Calculated properties

r²SCAN predicts that a neutral Si vacancy in YRh4Si2 [P42/mnm] (28-atom cell) has a density of states within about 0.4 eV of the Fermi energy of 0.687 states/eV per atom.